r²SCAN gives AuCuPd2Ti (No. 11) a ħω_p (intraband, unscreened) of 3.69 eV, a minimum principal-axis bare plasma energy ħω_p,min of 3.15 eV, an energy of the lowest plasmon mode of 10.16 eV, a percentage of solar radiation absorbed by an opaque slab of 41 %, a visible transmittance T_vis at a film thickness of 10 nm of 16 % and a spectral extent of optical hyperbolicity of 0.00 eV.
r²SCAN predicts that Ru5NbSc2B2 (No. 127) has a ħω_p (intraband, unscreened) of 3.92 eV, a minimum principal-axis bare plasma energy ħω_p,min of 2.98 eV, an energy of the lowest plasmon mode of 11.64 eV, a percentage of solar radiation absorbed by an opaque slab of 45 %, a visible transmittance T_vis at a film thickness of 10 nm of 17 % and a spectral extent of optical hyperbolicity of 0.00 eV.
r²SCAN gives BaMg5Ag2 (Immm) a ħω_p (intraband, unscreened) of 5.11 eV, a minimum principal-axis bare plasma energy ħω_p,min of 4.62 eV, an energy of the lowest plasmon mode of 8.92 eV, a plasmonic quality factor −ε1/ε2 at 633 nm of 1.3, a percentage of solar radiation absorbed by an opaque slab of 23 % and a visible transmittance T_vis at a film thickness of 10 nm of 35 %.
r²SCAN predicts that Ir6TaHf (No. 123) has a ħω_p (intraband, unscreened) of 5.55 eV, an energy of the lowest plasmon mode of 14.40 eV, a percentage of solar radiation absorbed by an opaque slab of 43 %, a visible transmittance T_vis at a film thickness of 10 nm of 18 %, a spectral extent of optical hyperbolicity of 0.00 eV and a ⟨ε2^inter⟩ (800–2500 nm) of 28.
r²SCAN predicts that La4O2Se3 (No. 12) has a ħω_p (intraband, unscreened) of 2.47 eV, a minimum principal-axis bare plasma energy ħω_p,min of 1.03 eV, an energy of the lowest plasmon mode of 1.55 eV, a spectral width of the transmission window above the plasmon of 0.39 eV, a percentage of solar radiation absorbed by an opaque slab of 67 % and a visible transmittance T_vis at a film thickness of 10 nm of 82 %.
r²SCAN predicts that Sn2Zr5Ge2 (No. 64) has a ħω_p (intraband, unscreened) of 2.63 eV, a minimum principal-axis bare plasma energy ħω_p,min of 2.04 eV, an energy of the lowest plasmon mode of 16.62 eV, a percentage of solar radiation absorbed by an opaque slab of 49 %, a visible transmittance T_vis at a film thickness of 10 nm of 29 % and a spectral extent of optical hyperbolicity of 0.00 eV.
r²SCAN gives TbRhZn (Pnma) a ħω_p (intraband, unscreened) of 3.97 eV, a minimum principal-axis bare plasma energy ħω_p,min of 3.05 eV, an energy of the lowest plasmon mode of 13.46 eV, a plasmonic quality factor −ε1/ε2 at 633 nm of 0.04, a percentage of solar radiation absorbed by an opaque slab of 40 % and a visible transmittance T_vis at a film thickness of 10 nm of 21 %.
r²SCAN predicts that Sr9Tl4H (I4/m) has a ħω_p (intraband, unscreened) of 1.45 eV, a minimum principal-axis bare plasma energy ħω_p,min of 1.39 eV, an energy of the lowest plasmon mode of 9.07 eV, a plasmonic quality factor −ε1/ε2 at 633 nm of 0.28, a percentage of solar radiation absorbed by an opaque slab of 48 % and a visible transmittance T_vis at a film thickness of 10 nm of 39 %.
r²SCAN predicts that CrLaAsO (No. 129) has a ħω_p (intraband, unscreened) of 2.40 eV, a minimum principal-axis bare plasma energy ħω_p,min of 0.34 eV, an energy of the lowest plasmon mode of 14.47 eV, a percentage of solar radiation absorbed by an opaque slab of 67 %, a visible transmittance T_vis at a film thickness of 10 nm of 62 % and a spectral extent of optical hyperbolicity of 0.30 eV.
r²SCAN gives Zn6RuSr2 (No. 164) a ħω_p (intraband, unscreened) of 3.30 eV, a minimum principal-axis bare plasma energy ħω_p,min of 3.23 eV, an energy of the lowest plasmon mode of 11.38 eV, a plasmonic quality factor −ε1/ε2 at 633 nm of 0.30, a percentage of solar radiation absorbed by an opaque slab of 36 % and a visible transmittance T_vis at a film thickness of 10 nm of 24 %.
r²SCAN gives InSc3CN (No. 164) a ħω_p (intraband, unscreened) of 3.43 eV, a minimum principal-axis bare plasma energy ħω_p,min of 0.50 eV, an energy of the lowest plasmon mode of 12.76 eV, a plasmonic quality factor −ε1/ε2 at 633 nm of 0.08, a percentage of solar radiation absorbed by an opaque slab of 48 % and a visible transmittance T_vis at a film thickness of 10 nm of 39 %.
r²SCAN gives Co2Hf4AsP (No. 6) a ħω_p (intraband, unscreened) of 3.44 eV, a minimum principal-axis bare plasma energy ħω_p,min of 2.69 eV, an energy of the lowest plasmon mode of 19.20 eV, a percentage of solar radiation absorbed by an opaque slab of 48 %, a visible transmittance T_vis at a film thickness of 10 nm of 30 % and a spectral extent of optical hyperbolicity of 0.00 eV.
r²SCAN gives In2CuLa2 (No. 12) a ħω_p (intraband, unscreened) of 2.24 eV, a minimum principal-axis bare plasma energy ħω_p,min of 1.95 eV, an energy of the lowest plasmon mode of 11.61 eV, a plasmonic quality factor −ε1/ε2 at 633 nm of 0.01, a percentage of solar radiation absorbed by an opaque slab of 46 % and a visible transmittance T_vis at a film thickness of 10 nm of 27 %.
r²SCAN gives Rh2Te (No. 189) a ħω_p (intraband, unscreened) of 2.43 eV, an energy of the lowest plasmon mode of 21.56 eV, a percentage of solar radiation absorbed by an opaque slab of 45 %, a visible transmittance T_vis at a film thickness of 10 nm of 22 %, a spectral extent of optical hyperbolicity of 0.00 eV and a ⟨ε2^inter⟩ (800–2500 nm) of 31.
r²SCAN gives Ca2MgAg2 (P4/mbm) a ħω_p (intraband, unscreened) of 5.24 eV, a minimum principal-axis bare plasma energy ħω_p,min of 5.09 eV, an energy of the lowest plasmon mode of 4.55 eV, a spectral width of the transmission window above the plasmon of 0.00 eV, a plasmonic quality factor −ε1/ε2 at 633 nm of 2.3 and a percentage of solar radiation absorbed by an opaque slab of 21 %.
r²SCAN gives AgCuMgLa (No. 216) a ħω_p (intraband, unscreened) of 4.82 eV, an energy of the lowest plasmon mode of 11.27 eV, a plasmonic quality factor −ε1/ε2 at 633 nm of 0.53, a percentage of solar radiation absorbed by an opaque slab of 40 %, a visible transmittance T_vis at a film thickness of 10 nm of 35 % and a ⟨ε2^inter⟩ (800–2500 nm) of 25.
r²SCAN predicts that Ga3RhY (No. 221) has a ħω_p (intraband, unscreened) of 3.25 eV, an energy of the lowest plasmon mode of 15.01 eV, a percentage of solar radiation absorbed by an opaque slab of 45 %, a visible transmittance T_vis at a film thickness of 10 nm of 20 % and a ⟨ε2^inter⟩ (800–2500 nm) of 30.
r²SCAN gives Ga2CuPdY (No. 119) a ħω_p (intraband, unscreened) of 5.97 eV, an energy of the lowest plasmon mode of 13.94 eV, a plasmonic quality factor −ε1/ε2 at 633 nm of 1.8, a percentage of solar radiation absorbed by an opaque slab of 30 %, a visible transmittance T_vis at a film thickness of 10 nm of 55 % and a spectral extent of optical hyperbolicity of 0.00 eV.
r²SCAN gives Pd8TeSe2 (No. 12) a ħω_p (intraband, unscreened) of 3.49 eV, a minimum principal-axis bare plasma energy ħω_p,min of 2.56 eV, a plasmonic quality factor −ε1/ε2 at 633 nm of 0.18, a percentage of solar radiation absorbed by an opaque slab of 42 %, a visible transmittance T_vis at a film thickness of 10 nm of 28 % and a spectral extent of optical hyperbolicity of 0.00 eV.
r²SCAN predicts that PdMoTa2 (No. 123) has a ħω_p (intraband, unscreened) of 5.37 eV, a minimum principal-axis bare plasma energy ħω_p,min of 5.08 eV, an energy of the lowest plasmon mode of 15.68 eV, a percentage of solar radiation absorbed by an opaque slab of 41 %, a visible transmittance T_vis at a film thickness of 10 nm of 16 % and a spectral extent of optical hyperbolicity of 0.00 eV.
r²SCAN predicts that Zn2Rh3Hf2 (No. 12) has a ħω_p (intraband, unscreened) of 4.00 eV, a minimum principal-axis bare plasma energy ħω_p,min of 3.88 eV, an energy of the lowest plasmon mode of 13.20 eV, a percentage of solar radiation absorbed by an opaque slab of 48 %, a visible transmittance T_vis at a film thickness of 10 nm of 26 % and a spectral extent of optical hyperbolicity of 0.00 eV.
r²SCAN gives CrNbB2 (No. 38) a ħω_p (intraband, unscreened) of 4.57 eV, a minimum principal-axis bare plasma energy ħω_p,min of 4.09 eV, an energy of the lowest plasmon mode of 22.95 eV, a percentage of solar radiation absorbed by an opaque slab of 43 %, a visible transmittance T_vis at a film thickness of 10 nm of 22 % and a spectral extent of optical hyperbolicity of 0.00 eV.
r²SCAN predicts that NiMgP (No. 189) has a ħω_p (intraband, unscreened) of 3.91 eV, a minimum principal-axis bare plasma energy ħω_p,min of 3.02 eV, an energy of the lowest plasmon mode of 1.80 eV, a spectral width of the transmission window above the plasmon of 0.00 eV, a percentage of solar radiation absorbed by an opaque slab of 53 % and a visible transmittance T_vis at a film thickness of 10 nm of 36 %.
r²SCAN gives Heusler InAg2Li a ħω_p (intraband, unscreened) of 8.33 eV, an energy of the lowest plasmon mode of 2.63 eV, a spectral width of the transmission window above the plasmon of 0.00 eV, a plasmonic quality factor −ε1/ε2 at 633 nm of 5.4, a percentage of solar radiation absorbed by an opaque slab of 19 % and a visible transmittance T_vis at a film thickness of 10 nm of 62 %.